{"formula": "half-Heusler DyPtSb", "case": "Te_Sb defect", "xc": "HSE06", "remark": "4f levels left out", "(+1/0) level relative to the valence band maximum [eV]": 0.77, "(+1/0) level's depth below the conduction band minimum [eV]": 0.00}
{"formula": "ordered Mg0.25Hg0.75Te", "sg": "P-43m, no. 215", "case": "Ni_Mg defect", "xc": "HSE06", "(0/-1) level relative to the valence band maximum [eV]": 0.75, "(0/-1) level's depth below the conduction band minimum [eV]": 0.02}
{"formula": "TiV15O24", "sg": "P1", "case": "(011) surface, ending in 4 O over TiV3", "xc": "r2SCAN", "work function [eV]": 3.81}
{"formula": "(100) olivine-type Mg2SiSe4 surface", "case": "top layer Mg, then 2 Se, from the bulk band edges", "xc": "HSE06", "IP [eV]": 7.00}
{"formula": "NiMn4O8", "sg": "C2/m", "case": "(20-1) surface, ending in half a plane of Ni over 2 O, from the bulk band edges", "xc": "HSE06", "IP [eV]": 6.14}
{"formula": "Pt3Al", "sg": "I4/mcm", "xc": "r2SCAN", "shortest Pt–Al bond length [angstrom]": 2.55}
{"formula": "yttrium thiophosphate", "sg": "I41/acd, no. 142", "case": "Cr_Y defect, site 8a at 0 0.25 0.38, in the growth that favours it most", "xc": "r²SCAN with HSE06 band edges", "remark": "further charges may be stable", "defect formation energy E^f for a mid-gap Fermi level [eV]": 1.54}
{"formula": "Pt3V2S8", "sg": "Pbam", "case": "(010) surface, ending in S over Pt and S, from the bulk band edges", "xc": "r2SCAN", "E_vac − E_CBM [eV]": 5.24}